Simulation summary

With transition-state theory on optB88-vdW//r²SCAN+rVV10, we obtain for tetrakis(dimethylamido)hafnium adsorbed on Ru(0001) surface with a full monolayer of hydrogen adsorbed at fcc sites (slab cell with a surface area of 1.01 nm²) (remark: not checked against measurements; another reaction may be faster) an Arrhenius Ea for molecular desorption at 250 °C of 1.09 eV, a log10 of the first-order rate constant for molecular desorption in s⁻¹ at 150 °C of 7.1, a log10 of the first-order rate constant for molecular desorption in s⁻¹ at 250 °C of 9.7, a log10 of the first-order rate constant for molecular desorption in s⁻¹ at 350 °C of 11.3 and a log10 of the first-order rate constant for molecular desorption in s⁻¹ at 450 °C of 12.5. With optB88-vdW//r²SCAN+rVV10, we obtain for the reaction Ru(EtCp)* + H2 → RuH* + EtCpH on amorphous MoO3 with 4.1 OH per nm² (a model of molybdenum's native oxide), carrying the product of O-H* + Ru(EtCp)(NC4H4) → O-Ru(EtCp)* + pyrrole (1.46 nm² cell) (remark: not checked against measurements; from a constrained structure, not a true saddle; one patch of a glass that a learned potential made; the precursor's own reaction is doubtful) an ETS − EIS, with the adsorbed state as initial state (IS) of 0.57 eV and a ΔETS (vs. separated reactants) of 0.44 eV. With optB88-vdW//r²SCAN+rVV10, we obtain for the reaction O-[C4H11Si]* + MoO2Cl2 → O-MoOCl2(O[C4H11Si])* at a full inhibitor layer of butylsilane (bound by SiH3(nBu) + H* → SiC4H11* + H2; 2.7 per nm²) on amorphous Al2O3 surface bearing 7.2 OH groups per nm² (slab cell with a surface area of 1.11 nm²) (remark: not checked against measurements; one patch of a glass that a learned potential made; the slab has a lower form) an energy of the adsorbed products relative to the separated reactants of -1.14 eV. Calculations on the reaction WF5* + H2 → WHF4* + HF on N-WF5* on amorphous Si3N4 (4.3 NH2 nm⁻², 4.3 NH nm⁻²) formed from WF6 and N-H* by HF elimination (at a gas pressure of 10 Pa, in a 1.16 nm² simulation cell) with transition-state theory on r²SCAN+rVV10 (remark: not checked against measurements; its edge-sharing tetrahedra may be unusually reactive; one patch of a glass that a learned potential made; the precursor's own reaction is doubtful; the slab has a lower form) yield an activation energy for reaction out of the adsorbed state from the Arrhenius equation at 250 °C of 1.30 eV, a log10 A (s⁻¹), reaction from the adsorbed state, 250 °C of 11.9, a common logarithm of the forward reaction rate coefficient (per second, from the adsorbed state) at 250 °C of -0.6, a log10 of the reverse rate constant in s⁻¹ at 250 °C of 10.9, an Arrhenius-form activation energy for release of the gaseous product from the surface at 250 °C of 0.60 eV and a log10 of the frequency factor for desorption of the gaseous product in s⁻¹ at 250 °C of 15.0. With transition-state theory on rev-vdW-DF2//r²SCAN+rVV10, we obtain for the reaction [C6H6N]* + MoCl5 → Cl* + [C6H6N]MoCl4 at a full inhibitor layer of aniline (bound by aniline → C6H6N* + H*; 3.6 per nm²), less one molecule per cell, on clean CoSi2(111) terminated by a Si-Co-Si trilayer (at a gas pressure of 10 Pa, in a 1.10 nm² simulation cell) (remark: not checked against measurements; from a constrained structure, not a true saddle; with estimated vibrations) a base-10 logarithm of the per-site net rate in s⁻¹ at 250 °C, assuming no competing reactions of 4.1, a base-10 logarithm of the per-site net rate in s⁻¹ at 400 °C, assuming no competing reactions of 4.1 and a base-10 logarithm of the per-site net rate in s⁻¹ at 550 °C, assuming no competing reactions of 4.0. Calculations on the reaction Mo(NMe2)4 → C8H23MoN4* + H* (by C-H scission; Mo(NMe2)4 = tetrakis(dimethylamido)molybdenum) at a full inhibitor layer of aniline (bound by aniline → C6H6N* + ½ H2; 2.7 per nm²) on W (110), bare (slab cell with a surface area of 1.48 nm²) with rev-vdW-DF2//r²SCAN+rVV10 (remark: not checked against measurements; the inhibitors move aside, over an unknown barrier) yield a ΔETS (vs. separated reactants) of 0.35 eV, an ETS − EIS, with the adsorbed state as initial state (IS) of 1.06 eV, a ΔETS, inhibited minus uninhibited surface, each at its best site of 4.17 eV and an energy of the adsorbed products relative to the separated reactants of -0.13 eV. With rev-vdW-DF2//r²SCAN+rVV10, we obtain for the reaction C2H5O* → C2H4O + H* at a full inhibitor layer of ethanol (bound by EtOH → C2H5O* + H*; 5.1 per nm²) on clean C54-TiSi2(001) surface (slab cell with a surface area of 1.57 nm²) (remark: r2SCAN+rVV10 missed its lab check on layers' densities and losses; the slab has a lower form) a reaction energy before product desorption of 1.50 eV, a reaction energy after desorption of the gaseous product of 2.24 eV and a desorption energy E_des of the gas-phase product of 0.75 eV. Calculations on H2 adsorbed on AlN(0001), with NH2 on three in four of the top Al atoms and NH3 on the rest, carrying the product of Ru(chd)(CO)3 → Ru(chd)(CO)2* + CO (1.00 nm² cell) with r²SCAN+rVV10 (remark: the polar slab has an unscreened field) yield a nearest-neighbour distance from the molecule's H to surface Ru of 1.83 Å, a (d_ads − d_gas)/d_gas for the molecule's most stretched H-H bond of 9 % and a net Bader charge of the adsorbed molecule of 0.00 e.